Calculated properties

At the r²SCAN ΔSCF level, an O atom (neighbours Ga at 1.84 Å (which has 4 O), Ga at 1.84 Å (5 O), Zn at 2.05 Å (4 O)) in a-Ga-Zn-O (cation ratio Ga:Zn = 2:1) (defect-free quenched configuration #5) (remark: not checked against measurements; a learned potential made the glass) shows an oxygen 1s core-level binding energy minus its mean value in the film without defects of 0.04 eV.

According to rev-vdW-DF2, the reaction Rh(C2H4)(Cp)* → Rh(C2H4)* + (Cp)* on Rh(100) (remark: this method missed its lab check; a bond is so stretched that an adsorbate may be little more than its pieces; a pose with a barely broken bond is lower; the barrier may be far too high, as the path may not begin at the reactant's lowest pose) has a reaction barrier measured from the adsorbed reactant of 0.75 eV.

According to harmonic transition-state theory on r²SCAN+rVV10//rev-vdW-DF2, the MoOCl<sub>4</sub>* + SiCl<sub>3</sub>* → MoOCl<sub>3</sub>* + SiCl<sub>4</sub>* step on the (110) surface of Mo<sub>5</sub>Si<sub>3</sub> with Si termination (remark: the same calculation in rev-vdW-DF2 missed its lab check on barriers; the barrier may be too low, as DFT didn't follow the whole path; a much lower path may exist) has a base-10 logarithm of the per-site forward rate constant in s⁻¹ at 200 °C and unit coverages of -3.0, a base-10 logarithm of the per-site forward rate constant in s⁻¹ at 300 °C and unit coverages of -0.3 and a base-10 logarithm of the per-site forward rate constant in s⁻¹ at 400 °C and unit coverages of 1.6.

According to rev-vdW-DF2, the reaction Ir(CH2CHCH2)3* + O* → Ir(CH2CHCH2)2* + CH2CH(CH2)O* on Ir(100) (remark: this method missed its lab check; only an estimate, as no saddle converged) has an activation energy E<sub>a</sub> (reference: reactants adsorbed separately) of 0.33 eV.

According to ωB97M-V/SMD//B3LYP-D4, the second transition state in the aqueous cleavage of the Si-N bond of Si(NHSiH3)F2-NHSiH3 (a cluster model of silicon nitride) by HF2⁻ with NH4⁺ (3 further explicit waters, etchant at 1 mol/L, its parts already together, associative path; at this point: 2 H transfers) has a Wiberg bond order (WBO) of the silicon–nitrogen bond to the leaving group of 0.79, a q<sub>IAO</sub>(central Si) of 1.92 e and an intrinsic atomic orbital (IAO) charge of the departing nitrogen of -1.19 e.

At the r²SCAN ΔSCF level, a Ga atom (with a share of the trapped electrons; neighbours O at 1.85, 1.99 and 2.05 Å; nearest metal Zn at 2.36 Å; 2.46 Å from the defect) at interstitial H (charge -1; as a hydroxyl; nearest metals Ga at 2.5 Å, Ga at 2.6 Å, Zn at 2.6 Å, Zn at 2.9 Å and Zn at 3.4 Å) in a-Ga-Zn-O (cation ratio Ga:Zn = 1:1) (remark: not checked against measurements; a learned potential made the glass; metals trap two of the electrons; includes a lasting rearrangement of the glass; without the cell's charged background, about 0.2 eV higher per unit of positive charge) shows a gallium 2p core-level binding energy minus its mean value in the film without defects of -0.72 eV.

At the DFT-HSE06 level, In on Hf's site next to Ta on Hf's site in monoclinic HfO2 (space group P21/c) (charge +1, spin 1/2, about C1 symmetry, nucleus: Hf with 7 O at 2.04 to 2.23 Å, 2.23 Å from the atom with the most spin) shows a site spin magnetisation (Voronoi-cell integration) of -0.012 electrons, an integrated p spin density inside the atomic PAW sphere of -0.001 electrons and a d-orbital spin population in the atom's PAW sphere of -0.012 electrons.

According to LAK on r²SCAN geometries, an H atom (of a hydroxyl; nearest O at 0.986 and 1.80 Å; its O has Zn at 2.02 Å (which has 4 O), In at 2.21 Å (6 O), In at 2.42 Å (5 O)) at interstitial H (charge -1; as a hydroxyl; nearest metals Zn at 2.5 Å, Zn at 2.5 Å, Zn at 2.6 Å, Zn at 2.7 Å and In at 2.9 Å) in a-In-Zn-O (cation ratio In:Zn = 1:5) (remark: such values missed their lab check, which had only other elements; a learned potential made the glass; it may ionize in a larger cell; metals trap two of the electrons, and in HSE06 such forms are almost never as stable as charge +1; includes a lasting rearrangement of the glass) has a ²H C_Q of 0.231 MHz and a quadrupolar asymmetry of 0.03.

According to r²SCAN + Landauer transport, N at the Σ9 (114)[1-10] symmetric tilt boundary in face-centred cubic Cu (interstitial, 0.92 solute atoms/nm²) (remark: this method missed its lab check on pure metals' clean boundaries; a lower structure may exist; may not be converged) has a change in specific resistance relative to the clean grain boundary of 0.135 fΩ m², a Sharvin-corrected specific resistance of 0.253 fΩ m², a mean electron reflection probability of 22.3 % and a ballistic Landauer conductance per unit area of 0.8800 ×10¹⁵ S/m².

At the HSE06 ΔSCF on r²SCAN geometries level, Al on Ga's site next to interstitial N in wurtzite GaN (space group P63mc) (charge +3, atom: Al with 5 N at 1.86 to 2.19 Å and 3 Ga at 2.68 Å, part of the defect) (remark: such values missed their lab check, which had only other elements) shows an Al 2p XPS chemical shift vs. Al on the Ga site (q = 0) of 1.73 eV.

According to RPBE on r²SCAN geometries, Au substituted at the Zr position in non-crystalline Zr<sub>41</sub>Si<sub>11</sub>N<sub>48</sub> (averaged over sites) (remark: not checked against measurements; a learned potential made the glass) has a substitution energy relative to bulk Au and bulk Zr of 3.43 eV.

According to DD-PBE0 on HSE06 geometries, a complex of a substitutional B atom and a substitutional O atom in diamond (C) (charge -2, spin 1/2, about C1 symmetry, nucleus: C with 4 C at 1.53 to 1.55 Å, 2.33 Å from the atom with the most spin, the lower in isotropic coupling's size of 2 such) has an isotropic HFCC for ¹³C of 39.5 MHz, a ¹³C anisotropic hyperfine parameter b (A∥ = a + 2b) of 3.23 MHz and a site spin magnetisation (Voronoi-cell integration) of 0.031 electrons.